Computed values

Task: estimate the HSE06 result for Mn1 O1 Sc2 (R3m) (remark: without LO-TO splitting).
Answer: highest zone-center phonon frequency 361 cm⁻¹

Q: What does r2SCAN give for ordered Ga0.5Al0.5O (R-3m) (+2.4% uniaxial strain along [1-100])?
A: The lowest optical phonon at the zone centre (negative if imaginary) is 115.8 cm⁻¹.

Task: estimate the OFR2 result for PdCu4 (I4/m).
Answer: density of states within about 0.2 eV of the Fermi level 0.322 states/eV per atom

Task: estimate the r2SCAN result for Al2 As3 B1 (P3m1) (-1% uniaxial strain along [0001]) (remark: without LO-TO splitting).
Answer: highest zone-center phonon frequency 645 cm⁻¹

Q: What does SevenNet-l3i5+D3(BJ) (machine-learned potential) give for As1 In6 N1 P4 (R3) (+2% biaxial strain in the (0001) plane, other dimensions held)?
A: The lowest optical phonon at the zone centre (negative if imaginary) is 61.37 cm⁻¹.

Q: What does r2SCAN give for Ru1 Si1 Y2 (Amm2)?
A: The volume is 22 Å³ per atom.

Q: What does r2SCAN give for N1 Si1 Ti2 (R-3m)?
A: The volume is 13 Å³ per atom.

Q: What does r2SCAN give for Ir3 Rh3 Ta1 V2 Zn3 (Imm2)?
A: The density is 13.61 g/cm³, the mean distance to the nearest neighbour is 2.611 Å, the lattice constant a is 4.036 Å, the lattice constant b is 12.09 Å, the lattice constant c is 6.821 Å and the mean distance from Ta to its 12 nearest neighbours is 2.738 Å.

Task: estimate the HSE06 result for Ga1 Ti1 Zn2 (P4/mmm) (on the lattice of VZn2Ga).
Answer: calculated band gap 0.0 eV

Q: What does DD-RSH-CAM give for Bi2 Na2 O2 S1 Se1 (P4mm) (+0.75% uniaxial strain along [001])?
A: The calculated band gap is 1.9 eV.

Task: estimate the r2SCAN result for Cu8 Ir1 (I4/mmm) (+1.5% uniaxial strain along [110]).
Answer: density of states within about 0.2 eV of the Fermi level 0.437 states/eV per atom, energy relative to the unstrained cell 0.732 meV/atom and uniaxial stress, positive in tension 1.226 GPa

Q: What does optB88-vdW give for Pd1 Zn1 Zr4 (P4/mmm)?
A: The formation energy is -0.4 eV per atom.